TcCaSrBaO6 (I-4, tetragonal); SevenNet-0 (machine-learned potential); energy of mixing from Ba2CaTcO6 and Sr2CaTcO6 in the I4/m structure 7.830 meV/atom